compound; system; theory; remark; mean radius R1 of the first coordination shell of Ti [angstrom]; Ti off-center displacement [angstrom]; supercell magnetic moment per dopant atom [μ_B]; avg. NN bond length of the replaced host atom (undoped) [angstrom]; average relative change in lattice parameter for an unconstrained cell [%]; fractional lattice constant change divided by dopant number density [Å^3]
InP (F-43m) with Ti on 3.12% of the In sites (6.1×10²⁰ cm⁻³); periodic array of neutral dopants, at the undoped r2SCAN+rVV10 lattice, site symmetry -42m; DFT-r2SCAN; "not checked against measurements; another form is close in energy, and other methods may prefer it"; 2.456; 0.00; 1; 2.549; -0.117; -1.91